DFT results

WTa₂Se₆ in C2/m
functional: r²SCAN+rVV10
shear modulus: 24.9 GPa
Young's modulus: 62.7 GPa
Poisson ratio: 0.26
density: 8.55 g/cm³
hydrostatic bulk modulus: 36.9 GPa
universal anisotropy index: 4.5

Cd2BeO3 in Cmc21
functional: r2SCAN
elastic constant (C11): 203 GPa
elastic constant (C12): 112 GPa
elastic constant (C13): 102 GPa
elastic constant (C22): 200 GPa
elastic constant (C23): 117 GPa
elastic constant (C33): 181 GPa

BiSnLa₂ in Cmcm
functional: r²SCAN+rVV10
states at the Fermi level per eV per atom of its element (La 5d): 0.67
states at the Fermi level per eV per atom of its element (La 4f): 0.044
states at the Fermi level per eV per atom of its element (Sn 5s): 0.004
states at the Fermi level per eV per atom of its element (Sn 5p): 0.43
states at the Fermi level per eV per atom of its element (Bi 6s): 0.001
states at the Fermi level per eV per atom of its element (Bi 6p): 0.067

SnV₂P₄O₁₄ in P1
functional: r²SCAN+U
field gradient Vzz (Sn): -8.71 ×10²¹ V/m²
field gradient's asymmetry (Sn): 1

K2SiO2(OH)2·5H2O in P21
functional: r²SCAN+rVV10 shifted to the HSE06 gap
refractive index at 589 nm (at 40° from c): 1.49
refractive index at 589 nm (along b): 1.49
refractive index at 589 nm (at 47° from a): 1.50

Cs2Na2NpTe4 in C2/m
functional: r²SCAN+rVV10
electrons per atom (filled shells, Cs 5p): 6.0
band centre from the valence band top (filled shells, Cs 5p): -8.29 eV
electrons per atom (filled shells, Np 6d): 2.2
electrons per atom (filled shells, Np 5f): 4.0
band centre from the valence band top (filled shells, Np 5f): -0.84 eV
electrons per atom (filled shells, Te 5s): 1.8

Sn₃AgNi₄La₂ in P4̄m2
functional: r2SCAN
formation energy: -0.46 eV per atom

GaLiNaBr₃ in P2₁/m
functional: r²SCAN+rVV10
hole mass (at 3° from a): 1.4 m_e
hole mass (along b): 2.2 m_e
hole mass (at 3° from the normal to the ab plane): 11 m_e